According to DFT (r2SCAN), a neutral Al-on-Lu antisite in Lu3AlO6 (R-3) (40-atom cell, from the pure elements) (remark: doubtful) has a formation energy of 2.84 eV.

According to r2SCAN+SOC, a neutral Ir monovacancy (V_Ir) in Mg4IrPdIn2 (P-6m2) (32-atom cell, from the pure elements) (remark: doubtful: it includes the strain energy of another functional's geometry) has a formation energy of 1.80 eV.